DFT results

formula, space group, system, method, remark, result
Ni2Cu, C2/c, -, WC, -, magnetic moment 0.3 μB/atom
monoclinic Ba2Br2CN2, "C2/m, No. 12", "(010) slab, 9.2-Å-thick slab", PBEsol, -, ionization potential (IP) 4.8 eV
CrIr2Rh, I-4m2, -, r2SCAN+rVV10, -, "near-Fermi-level density of states (DOS, window half-width ≈ 0.4 eV) 0.908 states/eV per atom; DOS spin polarization near E_F 17.17 %; largest single-site spin moment (m_max) 2.304 Bohr magnetons"
K2Pb2Ge2O7, P-3, -, HSE06, -, calculated E_gap 4.2 eV
tetragonal AlCuNi, "I4mm, No. 107", "(110) slab, 8.2-Å-thick slab", LDA, -, "near-Fermi-level density of states (DOS, window half-width ≈ 0.2 eV) 0.499 states/eV per atom"
hexagonal Cl2Ni, "P6_3mc, No. 186", "sheet, 2 monolayers", TASK, -, ionization potential (IP) 7.4 eV
Ti4RuAg, P4/mmm, "(110) surface, 8.5 Å film", HSE06, -, work function φ 4.1 eV
Cr3Pd7, C2/m, -, PBEsol, not the ground state, "near-Fermi-level density of states (DOS, window half-width ≈ 0.2 eV) 1.173 states/eV per atom; DOS spin polarization near E_F 65.39 %; shear modulus (VRH average) 78.95 GPa; polycrystalline Young's modulus (Hill) 206.6 GPa; largest single-site spin moment (m_max) 2.950 Bohr magnetons; VRH Poisson's ratio 0.308"
Mo12Sn3Pb, Fm-3, -, r2SCAN, -, V/N 17 Å³ per atom
KRh2As2, I4/mmm, "(101) surface, 11.4 Å film", MS0, -, work function φ 4.2 eV
NaNiO6I, P312, "(11-20) surface, 7.4 Å film", HISS, -, calculated E_gap 3.4 eV
monoclinic Al2As5Ga6P3, "Pm, No. 6", "neutral Ga on the Al site (Ga_Al) (site 1 of 2), cell size N_atoms = 32", r2SCAN, -, calculated widest band gap in the vicinity of the Fermi level 1.482 eV; calculated energy separation between the highest filled and lowest empty states 1.482 eV